{"formula": "amorphous phase of In-Ga-Zn-O with 2:3:1 cation stoichiometry", "case": "O atom (bonded to 2 Ga and 1 Zn at 1.84 to 2.14 Å), defect-free, quenched sample 4", "xc": "HSE06 on r²SCAN geometries", "remark": "such values missed their lab check; a learned potential made the glass", "C_Q(¹⁷O) [MHz]": 3.95}
{"formula": "amorphous In-Zn-O with In:Zn = 1:1", "case": "O atom (bonded to 1 In and 3 Zn at 1.91 to 2.21 Å), defect-free, quenched sample 5", "xc": "HSE06 on r²SCAN geometries", "remark": "such values missed their lab check; a learned potential made the glass", "C_Q(¹⁷O) [MHz]": 2.14}
{"formula": "amorphous phase of In-Ga-Zn-O with 10:1:1 cation stoichiometry", "case": "O atom (bonded to 2 In and 1 Zn; 3.60 Å from the defect) at an O vacancy holding one H (charge +1; as H on metal; the missing O was bonded to 2 In and 1 Ga; nearest metals In at 1.8 Å, In at 2.2 Å, Ga at 2.8 Å, In at 3.2 Å and In at 3.6 Å)", "xc": "HSE06 on r²SCAN geometries", "remark": "such values missed their lab check; a learned potential made the glass", "C_Q(¹⁷O) [MHz]": 4.49}
{"formula": "amorphous In-Ga oxide (In:Ga = 1:2)", "case": "O atom (bonded to 1 In and 2 Ga at 1.82 to 2.17 Å), defect-free, quenched sample 8", "xc": "HSE06 on r²SCAN geometries", "remark": "such values missed their lab check; a learned potential made the glass", "C_Q(¹⁷O) [MHz]": 6.35}
{"formula": "amorphous In-Ga-O with In:Ga = 1:1", "case": "O atom (bonded to 1 In and 2 Ga; 2.77 Å from the defect) at interstitial H (charge -1; as H on metal; nearest metals Ga at 1.6 Å, In at 2.0 Å, Ga at 2.7 Å, In at 2.7 Å and Ga at 3.3 Å)", "xc": "r2SCAN", "remark": "such values missed their lab check; a learned potential made the glass; usually not the lowest form at this charge", "C_Q(¹⁷O) [MHz]": 5.29, "EFG asymmetry parameter η": 0.63}
{"formula": "amorphous Ga-Zn-O with Ga:Zn = 1:2", "case": "O atom (bonded to 1 Ga and 3 Zn; 3.45 Å from the defect) at interstitial H (charge -1; as H on metal; nearest metals Zn at 1.6 Å, Zn at 1.6 Å, Ga at 3.0 Å, Zn at 3.5 Å and Zn at 3.6 Å)", "xc": "HSE06 on r²SCAN geometries", "remark": "such values missed their lab check; a learned potential made the glass; usually not the lowest form at this charge; includes a lasting rearrangement of the glass", "C_Q(¹⁷O) [MHz]": -2.67}
{"formula": "amorphous Ga-Zn-O with Ga:Zn = 2:1", "case": "O atom (bonded to 2 Ga and 1 Zn at 1.84 to 1.97 Å) (the higher in coupling of 2 such), defect-free, quenched sample 6", "xc": "HSE06 on r²SCAN geometries", "remark": "such values missed their lab check; a learned potential made the glass", "C_Q(¹⁷O) [MHz]": 5.44}
{"formula": "amorphous phase of In-Ga-Zn-O with 1:2:1 cation stoichiometry", "case": "O atom (bonded to 3 In and 1 Ga; 3.51 Å from the defect) at an O vacancy with one H 3.5 Å away (charge -1; as H on metal; the missing O was bonded to 1 In and 2 Ga; the metals nearest to the vacant site are In at 1.5 Å, Ga at 1.7 Å, In at 2.6 Å, Ga at 2.9 Å and Ga at 3.2 Å)", "xc": "HSE06 on r²SCAN geometries", "remark": "such values missed their lab check; a learned potential made the glass; metals trap two of the electrons, and in HSE06 such forms are almost never as stable as charge +1", "C_Q(¹⁷O) [MHz]": -2.94}
{"formula": "amorphous Ga-Zn-O with Ga:Zn = 1:5", "case": "O atom (bonded to 4 Zn; 3.02 Å from the defect) at an O vacancy (charge 0; the missing O was bonded to 1 Ga and 2 Zn; nearest metals Ga at 1.5 Å, Zn at 1.5 Å, Zn at 2.2 Å, Zn at 3.2 Å and Zn at 3.6 Å)", "xc": "LAK on r²SCAN geometries", "remark": "such values missed their lab check; a learned potential made the glass", "C_Q(¹⁷O) [MHz]": 3.59}
{"formula": "amorphous In-Ga-O with In:Ga = 2:1", "case": "O atom (bonded to 3 In and 1 Ga; 2.56 Å from the defect) at an O vacancy (charge 0; the missing O was bonded to 4 In; nearest metals In at 1.8 Å, In at 1.9 Å, In at 2.4 Å, In at 2.5 Å and Ga at 3.5 Å)", "xc": "LAK on r²SCAN geometries", "remark": "such values missed their lab check; a learned potential made the glass", "C_Q(¹⁷O) [MHz]": 2.37}
{"formula": "amorphous phase of In-Ga-Zn-O with 1:4:1 cation stoichiometry", "case": "O atom (neighbours Ga at 1.85 Å (which has 4 O), Ga at 1.92 Å (5 O), Ga at 2.09 Å (5 O); 3.06 Å from the defect) at an O vacancy holding one H (charge +1; as H on metal; the missing O was bonded to 1 In, 1 Ga and 1 Zn; nearest metals Ga at 1.9 Å, In at 2.2 Å, Zn at 2.2 Å, Ga at 3.4 Å and Ga at 3.6 Å)", "xc": "LAK on r²SCAN geometries", "remark": "such values missed their lab check; a learned potential made the glass", "C_Q(¹⁷O) [MHz]": 4.62, "EFG asymmetry parameter η": 0.26}
{"formula": "amorphous phase of In-Ga-Zn-O with 1:1:2 cation stoichiometry", "case": "O atom (bonded to 1 In, 1 Ga and 1 Zn; 2.82 Å from the defect) at an O vacancy (charge 0; the missing O was bonded to 2 Ga and 1 Zn; nearest metals Zn at 1.5 Å, Ga at 1.8 Å, Ga at 2.1 Å, Zn at 3.1 Å and Zn at 3.3 Å)", "xc": "LAK on r²SCAN geometries", "remark": "such values missed their lab check; a learned potential made the glass; includes a lasting rearrangement of the glass", "C_Q(¹⁷O) [MHz]": 5.26}